4H-SiC in P63mc, Mg on Si's site next to Ti on Si's site, in its lowest form at each charge by hybrid DFT (HSE06) (remark: the spin is unsure; not checked against measurements) -> (0/-1) charge transition level above the VBM at -1.5% hydrostatic volume change 0.656 eV, (0/-1) charge transition level above the VBM at +1.5% hydrostatic volume change 0.650 eV, (0/-1) charge transition level above the VBM at -2% biaxial strain in the (001) plane 0.596 eV, (0/-1) charge transition level above the VBM at +2% biaxial strain in the (001) plane 0.622 eV, (0/-1) charge transition level above the VBM at -1% strain under uniaxial stress along [100], most favorable defect orientation 0.569 eV, (0/-1) charge transition level above the VBM at +1% strain under uniaxial stress along [100], most favorable defect orientation 0.618 eV